First-principles data

Within PBEsol ΔSCF on r2SCAN+rVV10 geometries, a surface Ti atom (bonded to 5 O, and to N of the adsorbate; 0.7 Å below the adsorbate-free surface's top heavy atom) beside the adsorbed product of the step Hf(NMe2)3* → Hf(NMe2)2* + NMe2* (earlier: Hf(NMe2)4 dissociates at its bond to NMe2) on bare (101) surface of anatase TiO2 (coverage 0.86 per nm²) (remark: its lab check passed, but had no case like this; the product may have lower forms; less sure, as electrons probably drifted into a level that the hole pulls down; less sure for a transition metal in a compound) is found to have an E_B(Ti 2p3/2) − E_B(substrate Ti 2p3/2) of -0.46 eV. A Ti atom (bonded to 4 Br, and to N of the surface) of intact adsorbed TiBr4 on bare TiN (100) substrate (coverage 0.86 per nm²) was studied in RPBE ΔSCF on r2SCAN+rVV10 geometries (remark: its lab check passed, but had no case like this; less sure for a transition metal in a compound), where its E_B(Ti 2p3/2) − E_B(substrate Ti 2p3/2) equals -0.04 eV.